Simulation summary

Q: What does GGA-PBEsol give for tin substituting for antimony in Ga<sub>3</sub>As<sub>2</sub>Sb (#156) (1 of 4 replaced)?
A: The energy of substitution is 0.5 eV.

Task: estimate the PBEsol+D3(BJ) result for the (010) facet of Ag<sub>2</sub>CuSn (#11) (7.0-Å-thick slab) (remark: doubtful: it includes the strain energy of another functional's geometry).
Answer: surface energy σ 1.5 J m⁻²

Task: estimate the PBEsol+D3(BJ) result for a neutral C vacancy (site 1 of 6) in GeSi5C6 (P3m1) (48-atom cell, from the pure elements) (remark: doubtful: it includes the strain energy of another functional's geometry).
Answer: formation enthalpy 2.3 eV

Task: estimate the r2SCAN meta-GGA result for the (010) facet of Ga<sub>3</sub>Al<sub>2</sub>As<sub>4</sub>Sb (#44) (4.1-Å-thick slab) (remark: doubtful: it includes the strain energy of another functional's geometry).
Answer: surface energy σ 0.6 J m⁻²

Task: estimate the PBEsol+D3 result for lead substituting for gallium (site 2 of 2) in InGaSe<sub>2</sub> (#156) (1 of 8 replaced) (remark: doubtful: it includes the strain energy of another functional's geometry).
Answer: energy of substitution 1.3 eV

Task: estimate the PBEsol+D3(BJ) result for germanium substituting for gallium (site 1 of 4) in Ga<sub>4</sub>Te<sub>2</sub>SeS (#156) (1 of 16 replaced) (remark: doubtful: it includes the strain energy of another functional's geometry).
Answer: energy of substitution 1.3 eV

Task: estimate the DFT-LDA result for Sr<sub>2</sub>ZrTiO<sub>6</sub> (#87).
Answer: computed max. energy gap near E<sub>F</sub> 2.574 eV and computed occupied-unoccupied gap 2.574 eV

Q: What does GGA-PBEsol give for MgZnO<sub>2</sub> (#156)?
A: The computed band gap is 1.7 eV.
In the lab, Mg0.5Zn0.5O (alloy) shows a band gap of 4.5 eV (film).

Task: estimate the GGA-PBE result for Ti3CN2 (Immm).
Answer: D(E) averaged from about 0.2 eV below to about 0.2 eV above E<sub>F</sub> 0.366 states/eV per atom

Q: What does RPBE give for the (110) facet of Ga<sub>2</sub>PSb (#31) (10.7-Å-thick slab)?
A: The valence band maximum below the vacuum level is 4.8 eV.

Task: estimate the GGA-PBE result for LuCoMnSi<sub>2</sub> (#119).
Answer: D(E) averaged from about 0.4 eV below to about 0.4 eV above E<sub>F</sub> 0.762 states/eV per atom, spin polarisation near the Fermi level -39.58 % and largest atomic spin magnetic moment 1.734 μB

Q: What does DFT-LDA give for InAlS<sub>3</sub> (#155)?
A: The elastic constant C<sub>33</sub> is 150.6 GPa, the elastic constant C<sub>44</sub> is 33.14 GPa, the highest zone-center phonon frequency of the computed cell is 378.8 1/cm, the Hill-averaged Poisson ratio is 0.323, the speed of sound (longitudinal, polycrystalline) is 5.953 km s⁻¹ and the v<sub>t</sub> (polycrystal) is 3.046 km s⁻¹.